the reaction MoO(CH3)Cl* → MoO(CH3)* + Cl* on Mo(110) | optB88-vdW//rev-vdW-DF2 (remark: this method puts whole depositions too far uphill) | energy change of the surface reaction, each species adsorbed on its own: -0.58 eV